First-principles data

Q: What does r2SCAN meta-GGA give for a neutral Au vacancy (site 1 of 3) in Sr2Au4InGa3 (P-4m2) (30-atom cell, from the pure elements)?
A: The energy of formation is 1.16 eV.

Task: estimate the r2SCAN meta-GGA result for v_{Ni}⁰ (next to 4 Fe and 8 Pd) in MnFe2Pd4Ni5 intermetallic (P4mm, #99) (48-atom cell, from the pure elements).
Answer: energy of formation 1.25 eV

Task: estimate the BEEF-vdW result for He_{i}⁰ in hafnium titanium nitride HfTi2N4 (Cmcm, #63) (42-atom cell, from the pure elements) (remark: doubtful: it includes the strain energy of another functional's geometry).
Answer: energy of formation 3.83 eV

Q: What does GAM give for v_{C}⁰ (next to 1 Mo, 2 Nb and 3 Ta) in tantalum niobium molybdenum carbide Ta4NbMo2C7 (Cm, #8) (42-atom cell, from the pure elements) (remark: doubtful: it includes the strain energy of another functional's geometry)?
A: The energy of formation is -1.28 eV.

Task: estimate the r2SCAN meta-GGA result for S_{Se}⁰ (site 1 of 3) in Cd2Hg2SSe3 (P3m1, #156) (32-atom cell, from the pure elements).
Answer: energy of formation -0.06 eV

Task: estimate the r2SCAN meta-GGA result for a neutral Se vacancy (4-fold site) in Sn3TeSe3 (P21/m) (28-atom cell, from the pure elements).
Answer: energy of formation 0.99 eV

Q: What does MS2 give for v_{O}⁰ (next to 2 B) in stillwellite-type SrBPO5 (24-atom cell, from the pure elements) (remark: doubtful: it includes the strain energy of another functional's geometry)?
A: The energy of formation is 6.25 eV.

Task: estimate the r2SCAN meta-GGA result for In_{i}⁰ in indium gallium arsenide InGa3As4 (Pm, #6) (32-atom cell, from the pure elements) (remark: doubtful: a label or description may not fit the structure that was computed).
Answer: energy of formation 2.88 eV

Q: What does DFT-LDA give for v_{Se}⁰ in CsLiSeO4 (F-43m, #216) (56-atom cell, from the pure elements) (remark: doubtful: it includes the strain energy of another functional's geometry)?
A: The energy of formation is 11.74 eV.

Task: estimate the DFT (PBEsol) result for C_{i}⁰ in YNi4Zn8 intermetallic (C2/m, #12) (26-atom cell, from the pure elements).
Answer: energy of formation 2.17 eV

Task: estimate the mBEEF result for v_{Al}⁰ in MgHfAl2 intermetallic (P4/mmm, #123) (32-atom cell, from the pure elements) (remark: doubtful: it includes the strain energy of another functional's geometry).
Answer: energy of formation 1.90 eV

Q: What does rev-vdW-DF2 give for a neutral Xe interstitial in BaMg2As2O8 (R-3) (52-atom cell, from the pure elements) (remark: doubtful: it includes the strain energy of another functional's geometry)?
A: The energy of formation is 5.60 eV.

Q: What does r²SCAN+SOC give for v_{Ir}⁰ (11-fold site) in Mg2Ta2Ir3 intermetallic (R-3m, #166) (28-atom cell, from the pure elements) (remark: doubtful: it includes the strain energy of another functional's geometry)?
A: The energy of formation is 3.51 eV.

Q: What does DFT (PBEsol) give for v_{Se}⁰ (next to 1 Mo and 2 Nb) in a sheet of niobium molybdenum selenide NbMo2Se6 (27-atom cell, from the pure elements)?
A: The energy of formation is 2.62 eV.

Task: estimate the HSE06 hybrid DFT result for a neutral Ga-on-Mg antisite in Mg2TiGa (P4/mmm) (32-atom cell, from the pure elements) (remark: doubtful: it includes the strain energy of another functional's geometry).
Answer: energy of formation -0.88 eV

Task: estimate the HSE06 hybrid DFT result for Ag_{Al}⁰ (6-fold site) in Ca3Ag4Al7 intermetallic (P-1, #2) (28-atom cell, from the pure elements) (remark: doubtful: it includes the strain energy of another functional's geometry).
Answer: energy of formation 0.00 eV

Q: What does r2SCAN meta-GGA give for a neutral Hf-on-Al antisite in Hf4AlC2Te (P-6m2) (32-atom cell, from the pure elements)?
A: The energy of formation is 1.68 eV.

Task: estimate the DFT-LDA result for Ga_{In}⁰ (site 2 of 2) in indium gallium nitride In3GaN4 (R-3m, #166) (32-atom cell, from the pure elements) (remark: doubtful: it includes the strain energy of another functional's geometry).
Answer: energy of formation -0.21 eV

Task: estimate the DFT (PBEsol) result for N_{i}⁰ in NbPt12Zn3 intermetallic (P4/mmm, #123) (32-atom cell, from the pure elements).
Answer: energy of formation 2.46 eV

Task: estimate the r2SCAN meta-GGA result for a neutral Ag-on-Au antisite in NiAuAgIn2 (P3m1) (30-atom cell, from the pure elements).
Answer: energy of formation 0.32 eV

Task: estimate the r2SCAN meta-GGA result for H_{i}⁰ in K3TeH (Pm-3m, #221) (40-atom cell, from the pure elements) (remark: doubtful).
Answer: energy of formation 1.85 eV

Q: What does r2SCAN meta-GGA give for F_{i}⁰ in indium gallium arsenide In3GaAs4 (R3m, #160) (48-atom cell, from the pure elements)?
A: The energy of formation is -2.35 eV.

Task: estimate the r2SCAN meta-GGA result for v_{Cu}⁰ (next to 4 Al and 8 Pt) in RuPt4Cu2Al intermetallic (P4/mmm, #123) (32-atom cell, from the pure elements).
Answer: energy of formation 0.80 eV

Q: What does PET-MAD-S 1.6 (machine-learned potential) give for v_{Zr}⁰ (site 3 of 4) in hafnium zirconium nitride HfZr5N3 (Cmmm, #65) (36-atom cell, from the pure elements)?
A: The energy of formation is 3.50 eV.

Task: estimate the rVV10 result for Va_{Nb}⁰ in NbV5Mo2 intermetallic (I4/mmm, #139) (32-atom cell, from the pure elements) (remark: doubtful: it includes the strain energy of another functional's geometry).
Answer: energy of formation 2.39 eV

Task: estimate the vdW-DF-cx result for O_{i}⁰ in lanthanum silver silicide La2AgSi3 (P-6m2, #187) (24-atom cell, from the pure elements) (remark: doubtful: it includes the strain energy of another functional's geometry).
Answer: energy of formation -3.84 eV

Task: estimate the DFT-LDA result for Nb_{W}⁰ in titanium tungsten niobium selenide TiW2NbSe8 (P-6m2, #187) (36-atom cell, from the pure elements) (remark: doubtful: it includes the strain energy of another functional's geometry).
Answer: energy of formation -0.95 eV

Task: estimate the DFT (PBEsol) result for Sn_{S}⁰ (site 2 of 3) in lithium tin sulfide Li2SnS3 (C2/c, #15) (24-atom cell, from the pure elements).
Answer: energy of formation 1.95 eV

Q: What does mBEEF give for Li_{i}⁰ in barium zirconium titanium oxide Ba2ZrTiO6 (Fm-3m, #225) (40-atom cell, from the pure elements) (remark: doubtful: it includes the strain energy of another functional's geometry)?
A: The energy of formation is 1.20 eV.

Q: What does HSE06 hybrid DFT give for a neutral O interstitial in SrMgRh4 (F-43m) (24-atom cell, from the pure elements) (remark: doubtful: it includes the strain energy of another functional's geometry)?
A: The energy of formation is -1.68 eV.

Task: estimate the r2SCAN meta-GGA result for S_{Sn}⁰ in a sheet of HfSnSSe3 (24-atom cell, from the pure elements).
Answer: energy of formation 2.46 eV

Task: estimate the DFT (PBEsol) result for v_{Tl}⁰ in thallium gallium oxide TlGaO2 (Ima2, #46) (32-atom cell, from the pure elements).
Answer: energy of formation 1.54 eV